First-principles data

Q: What does r2SCAN+SOC give for Ge$_{3}$Si$_{2}$C (P3m1) (+1.6% isotropic strain within the (11$\bar{2}$0) plane)?
A: The atomic volume is 18.6 A^3/atom.

Q: What does SCAN+rVV10 give for YAuZnIn (F$\bar{4}$3m)?
A: The atomic volume is 19.8 A^3/atom.

Q: What does SevenNet-0+D3(BJ) (machine-learned potential) give for C$_{4}$O$_{6}$ (P2$_{1}$/c) (remark: doubtful: it relaxed to a cell whose proportions differ from the given one's by over 8%)?
A: The atomic volume is 10.8 A^3/atom.

Task: estimate the PBEsol result for Eu$_{2}$Au$_{4}$ZnGaIn$_{2}$ (C222).
Answer: atomic volume 21.8 A^3/atom

Task: estimate the vdW-DF3-opt2 result for Zn$_{2}$Al (Fm$\bar{3}$m).
Answer: atomic volume 17.7 A^3/atom

Q: What does PET-OMat-S (machine-learned potential) give for Ta$_{4}$GaAlC$_{2}$ (P$\bar{6}$m2)?
A: The atomic volume is 14.5 A^3/atom.

Q: What does N12 give for PtAg5 (Cmmm)?
A: The atomic volume is 16.7 A^3/atom.

Task: estimate the PBEsol result for GaAl$_{2}$P$_{2}$Sb (I$\bar{4}$m2) (+2% isotropic strain within the (001) plane).
Answer: atomic volume 23.5 A^3/atom

Q: What does HSE06 give for La$_{2}$VNiO$_{6}$ (R$\bar{3}$) (remark: not the ground state)?
A: The atomic volume is 11.8 A^3/atom.

Task: estimate the MS2 result for CsKPdC2 (P3m1).
Answer: atomic volume 27.0 A^3/atom

Task: estimate the MACE-MPA-0 (machine-learned potential) result for Mg$_{2}$ZrSO$_{3}$ (Cm).
Answer: atomic volume 15.3 A^3/atom

Q: What does PBEsol give for Mg$_{2}$Hg$_{2}$Se$_{3}$Te (P3m1)?
A: The atomic volume is 29.1 A^3/atom.

Q: What does r²SCAN give for Al$_{2}$GaN$_{3}$ (R3)?
A: The atomic volume is 10.7 A^3/atom.

Task: estimate the r²SCAN result for TaNb$_{2}$V$_{2}$Mo (Cmmm).
Answer: atomic volume 16.1 A^3/atom

Q: What does r²SCAN give for MoNi (Pmma)?
A: The atomic volume is 12.9 A^3/atom.

Task: estimate the optB86b-vdW result for CoNiB2 (Pmn21).
Answer: atomic volume 7.9 A^3/atom